First-principles data

Formula, Case, Functional, Remark, Result
amorphous SiO2 with 4.1 F per nm², "etch step (*O)2SiF2 + COF2(g) → (*O)SiF3 + *OCOF (COF2 breaking the Si-O back bond), at the Si that starts bonded to F at 1.56, F at 1.58, O at 1.60 and O at 1.61 Å, whose 1.61 Å bond breaks, 1.45 nm² cell", r2SCAN+rVV10, "not checked against measurements; one patch of a glass that a learned potential made; one site of one small amorphous model; the surface is metastable, as it has a lower form", "adsorption energy before reaction (negative if bound) -0.37 eV; reaction energy (from the separated reactants to the product) -0.22 eV; reaction energy (from the separated reactants to the product, at the best site found) -0.46 eV"
Si(111) terminated with one H per outermost Si atom, "etch step (*Si)2SiF2 + H2O(g) → (*Si)SiF2(OH) + *SiH (H2O breaking the Si-Si back bond; once the site has reacted with 1 HF), 1.15 nm² supercell", ωB97M-V//r2SCAN+rVV10 with a CCSD(T) cluster correction, not checked against measurements, adsorption energy before reaction (negative if bound) -0.20 eV; reaction energy (from the separated reactants to the product) -0.82 eV
clean Si(001)-2x1, "reaction Si2H6(g) → Si2H5* + H* (dissociative adsorption) at neighbouring atoms of two dimers in one row (bare Ge and bare Ge), 2.36 nm² supercell", HSE06-D3(BJ)//r2SCAN+rVV10, not checked against measurements, adsorption energy before reaction (negative if bound) -0.81 eV